DFT results

| formula | space group | theory | result |
|---|---|---|---|
| Sc3Zn3N | Fd-3m | r2SCAN | shear modulus 84.4 GPa; Young's modulus (Y) 202 GPa; Poisson's ratio 0.20; crystallographic density D<sub>x</sub> 5.31 g/cm³; B 112 GPa; universal anisotropy index A^U 0.02 |
| rhombohedral PaLiSe<sub>2</sub> | R-3m | r2SCAN | computed band gap E<sub>g</sub> 0.0 eV |
| triclinic GaCuBa | P-1 | r2SCAN+rVV10 | EFG V<sub>zz</sub> (Ba) -4.61 ×10²¹ V/m²; Ba-site field-gradient asymmetry parameter 0.83; Ba quadrupolar coupling magnitude 26.3 MHz; highest Ba NQR frequency 14.6 MHz; EFG V<sub>zz</sub> (Cu) -3.46 ×10²¹ V/m²; Cu-site field-gradient asymmetry parameter 0.87 |
| rhombohedral SnBi<sub>2</sub>Te<sub>4</sub> | R-3m | r2SCAN+rVV10 | m<sub>e</sub>* 0.20 m₀ |
| orthorhombic Sn<sub>2</sub>CuBa | Cmcm | r2SCAN | Im ε<sub>inter</sub> at ħω = 3 eV 19; Im ε<sub>inter</sub> at ħω = 5 eV 6.2 |
| monoclinic CrNaGe<sub>2</sub>O<sub>6</sub> | C2/c | r2SCAN+U | number of 3d electrons per chromium atom in filled states 4.0; normalized first moment of the occupied Cr 3d projected density of states about the VBM -2.05 eV; number of 4s electrons per germanium atom in filled states 0.5; normalized first moment of the occupied Ge 4s projected density of states about the VBM -8.09 eV; number of 4p electrons per germanium atom in filled states 1.0; normalized first moment of the occupied Ge 4p projected density of states about the VBM -4.98 eV |
| MnFe3Cr2(PO4)6 | P1 | r2SCAN+U shifted to the HSE06 gap | RI (long-wavelength limit) 1.81; high-frequency relative permittivity 3.29; refractive index at a wavelength of 589 nm 1.86; Δn(λ → ∞) 0.043; birefringence Δn at 589 nm 0.046; reciprocal dispersive power 24 |
| tetragonal Be<sub>2</sub>RaAs<sub>2</sub> | I4/mmm | r2SCAN | V/N 21 A^3/atom |